Simulation summary

Task: estimate the MACE-MPA-0+D3(BJ) (machine-learned potential) result for Ba3P2O2Te6 [P-3m1].
Answer: bulk modulus 29 GPa

Task: estimate the BEEF-vdW result for HfAgCu [I4mm].
Answer: bulk modulus 117 GPa